Crystal, Symmetry, Case, Functional, Remark, Specific surface energy [J/m^2], measured
(010)-oriented Pt3Sc2Si2 surface, No. 55, 8.7 Å thick, PET-MAD-S 1.6 (machine-learned potential), -, 1.9, -
(001)-oriented scheelite-type hafnium germanate surface, -, 5.2 Å thick, DFT (PBEsol), -, 1.1, -
(001)-oriented lithium iron(III) oxide surface, No. 141, 8.1 Å thick, DFT (PBEsol), -, 0.7, -
(10-10)-oriented 1T-rhodium ditelluride surface, No. 164, 10.2 Å thick, r2SCAN meta-GGA, -, 0.7, -
(10-10)-oriented CHf2N surface, No. 164, 5.4 Å thick, PET-OMAD-S (machine-learned potential), -, 2.3, -
(001)-oriented sodium tetrathiostannate surface, No. 114, 3.5 Å thick, SevenNet-l3i5+D3(BJ) (machine-learned potential), -, 0.5, -
(11-20)-oriented hexagonal zinc sulfide surface, -, 5.8 Å thick, PET-MAD-S 1.6 (machine-learned potential), -, 0.5, -
TiNbO4, Cmmm, "(100) surface, 9.9 Å film", DFT (PBEsol), -, 1.0, -
(001)-oriented NbPSe surface, No. 71, 6.2 Å thick, DFT (PBEsol), -, 1.2, -
(110)-oriented Bi2La surface, No. 64, 6.9 Å thick, PET-MAD-S 1.6 (machine-learned potential), -, 0.7, -
(010)-oriented GeNbSiTi surface, No. 8, 5.4 Å thick, r2SCAN meta-GGA, -, 1.4, -
(100)-oriented zirconium silicon selenide surface, No. 129, 7.2 Å thick, PET-OMAD-S (machine-learned potential), -, 1.6, -
wurtzite ZnSe, P63mc, "(10-10) surface, 13.8 Å film", PET-OMAD-S (machine-learned potential), -, 0.4, "ZnSe (F-43m): surface energy 0.6 J/m² ((110) face, fracture energy, fracture experiments)"
quartz (silica), No. 154, "(0001) surface plane, 7.3 Å thick", vdW-DF, -, 2.4, "SiO2 (quartz, P3121): mean surface energy 0.78 J/m² (powder)"
(0001)-oriented α-quartz germanium dioxide surface, -, 5.6 Å thick, SevenNet-0 (machine-learned potential), -, 1.5, -
(11-20)-oriented ordered Cd0.2Zn0.8Se surface, No. 160, 6.1 Å thick, PET-OMat-S (machine-learned potential), -, 0.3, -
(111)-oriented NiTi2 surface, No. 225, 13.5 Å thick, DFT (PBEsol), doubtful: it includes the strain energy of another functional's geometry, 1.6, -
(110)-oriented zinc-blende mercury selenide surface, -, 15.5 Å thick, Stillinger-Weber (force field), -, 0.5, -
(001)-oriented CNaO2 surface, No. 14, 20.8 Å thick, SevenNet-0+D3(BJ) (machine-learned potential), -, 1.5, -
(110)-oriented HfRu2Sc surface, No. 123, 6.8 Å thick, PET-OMAD-S (machine-learned potential), -, 2.3, -
(001)-oriented hafnium oxide surface, No. 61, 10.1 Å thick, PET-OMAD-S (machine-learned potential), -, 1.7, -
khatyrkite (Al2Cu), -, "(101) surface plane, 9.4 Å thick", PBE+D4, doubtful: it includes the strain energy of another functional's geometry, 1.6, -
(001)-oriented tin disulfide surface, No. 227, 10.5 Å thick, DFT (PBE), -, 0.3, -
WMo4, I4/m, "(110) surface, 14.8 Å film", EAM (force field), -, 2.5, -